1. ordered Sn$_{0.25}$Si$_{0.5}$Ge$_{0.25}$ (P3m1, No. 156): PET-OMAD-S (machine-learned potential) mixing enthalpy with respect to P3m1 SnSi$_3$ and P3m1 SnGe$_3$ 12.71 meV per atom